First-principles data

Compound, Space group, System, Functional, Remark, Result
θ-Al2O3, C2/m, "vacancy of O next to interstitial H, charge 0, spin 1/2, on the O site with 3 Al at a mean 1.79 Å, about Cs symmetry, nucleus: Al with 1 H at 1.72 Å and 5 O at 1.85 to 2.01 Å, 3.37 Å from the atom with the most spin", DD-PBE0 on HSE06 geometries, this charge is never the stable one; the isotropic part lacks core polarization, isotropic hyperfine parameter a for ²⁷Al 234 MHz; axial part b of the aluminum-27 hyperfine interaction (A∥ = A_iso + 2b) 14.1 MHz
individual Mg adatom at the Pd(111) B-step with triangular microfacets, -, -, transition-state theory on r²SCAN+rVV10 with PBEsol's prefactor, "this method missed its lab check on barriers; the slab's magnetism may be an artefact; the prefactor is assumed, and may be tenfold off", single-path rate of adatom descent at the step via atomic exchange at 25 °C 1.5e+07 s⁻¹; single-path rate of adatom descent at the step via atomic exchange at 100 °C 1.8e+08 s⁻¹; single-path rate of adatom descent at the step via atomic exchange at 250 °C 2.9e+09 s⁻¹; single-path rate of adatom descent at the step via atomic exchange at 400 °C 1.3e+10 s⁻¹
AlCl3···PH3 precursor complex on the gas-phase protolysis pathway to Al(PH2)Cl2 + HCl, -, spin singlet, ωB97X-D3(BJ), -, Al–Cl separation for the bond that undergoes scission in the reaction 2.10 Å; Mayer bond order of the reaction's scissile Al–Cl bond 1.16; H–P separation for the bond that undergoes scission in the reaction 1.41 Å; Mayer bond order of the reaction's scissile H–P bond 0.95; aluminum–phosphorus distance for the bond that the reaction forms 2.45 Å; Mayer bond order of the new Al–P bond made by the reaction 0.59
CH3OH* + F* → CH3O* + HF* on Rh(111) (9.9 F/nm² precoverage), -, supercell area of 1.01 nm², harmonic transition-state theory on r²SCAN+rVV10//rev-vdW-DF2, the same calculation in rev-vdW-DF2 missed its lab check on clean surfaces' barriers; the slab's lower magnetic state isn't used, "common logarithm of the rate constant of the forward reaction in s⁻¹ per site, at 200 °C and unit coverages 4.9; common logarithm of the rate constant of the forward reaction in s⁻¹ per site, at 300 °C and unit coverages 6.4; common logarithm of the rate constant of the forward reaction in s⁻¹ per site, at 400 °C and unit coverages 7.5"
Ge(111):H (1 H per top Ge), -, "etch step (*Ge)2Ge(OH)2 + HF(g) → (*Ge)GeF(OH)2 + *GeH (HF breaking the Ge-Ge back bond; once the site has reacted with 1 H2O), cell area 1.25 nm²", r²SCAN+rVV10, "its k-points omit Γ, so the gap may be too wide", highest occupied level of the slab relative to the vacuum level before reaction -4.83 eV; lowest unoccupied orbital energy of the initial slab on the absolute vacuum scale -3.28 eV
monoclinic hafnium dioxide, -, "complex formed by fluorine on the oxygen site and indium on the hafnium site, 3-fold Hf-coordinated O site, mean distance 2.08 Å, total magnetic moment 1 μB for q = -1 and 0 μB for q = -2", HISS, one charge is never the lowest (negative U); it has rearranged away from the named sites; such values missed their lab check, "relaxation energy in charge state -1, from the equilibrium geometry of charge state -2 2.39 eV"
O-atom transfer RuH2(PF3)3(g) + N2O(g) → RuH2(O)(PF3)3(g) + N2(g), -, -, PW6B95-D3(BJ)//ωB97X-D3(BJ), the same calculation in ωB97M-V missed its lab check on activation energies; a far lower saddle may exist, H(TS) − H(separated reactants) at 298 K for triplet step 1 of 2 184.3 kJ mol⁻¹
MoF5 adsorbed on Mo(110) precovered with 7.1 CH3 per nm², -, 1.12 nm² cell, optB88-vdW//rev-vdW-DF2, "the same calculation in rev-vdW-DF2 missed its lab check on clean surfaces; the layer rearranges into a higher form than its reference, and a lower one may exist", energy of adsorption (negative = exothermic) -2.74 eV
beta-gallia, -, "complex formed by beryllium on the gallium site and lithium on the gallium site, charge -2, spin 1/2, on the Ga site with 4 O at a mean 1.84 Å and the Ga site with 6 O at a mean 2.00 Å, about C1 symmetry, nucleus: Ga with 4 O at 1.81 to 1.86 Å, 3.37 Å from the atom with the most spin", HSE06, the isotropic part lacks core polarization, ⁶⁹Ga principal hyperfine coupling constant (smallest in magnitude) -5.70 MHz; ⁶⁹Ga principal hyperfine coupling constant (second largest in magnitude) -6.99 MHz; ⁶⁹Ga principal hyperfine coupling constant (largest in magnitude) -7.11 MHz
"ZnO(0001) (wurtzite, hydroxylated, 5.6 bridging OH/nm²)", -, "surface Zn atom (bonded to 3 O, and to N of the adsorbate; 1.2 Å below the adsorbate-free surface's top heavy atom) beside intact adsorbed NH3, adsorbed at an areal density of 0.92/nm²", r²SCAN on r²SCAN+rVV10 geometries, the slab has an unscreened polarization field; a bond of the surface opens, "Zn Bader charge (ground state) 1.25 e; final-state partial charge on Zn from Bader analysis, including the charge of the core hole 1.84 e"
the reaction Si3H8* → SiH3SiH2* + SiH3* on Co/Si-terminated CoSi(100) precovered with 3.4 CO per nm², -, 1.17 nm² cell, r²SCAN+rVV10//rev-vdW-DF2, "the same calculation in rev-vdW-DF2 missed its lab check on clean surfaces' barriers; it may split as it lands; the barrier may be too low, as DFT didn't follow the whole path; the slab's lower magnetic state isn't used", "ETS − EIS, with the adsorbed reactant as initial state 0.71 eV"
"substrate-free Hf0.5Zr0.5O2 film 6 cation layers thick, cut parallel to the (101) plane of the tetragonal P42/nmc crystal", -, "indexed on a 3.6 × 3.6 × 5.2 Å cell, Hf and Zr in alternate planes, 1×2 cell, bare, doped with 2 Y for Hf and 1 O vacancy per 90 Å² cell, dopants in the middle layers", r²SCAN on r²SCAN+rVV10 geometries, not checked against measurements, energy to dissolve bixbyite Y2O3 in the host and precipitate monoclinic HfO2 -0.215 eV per Y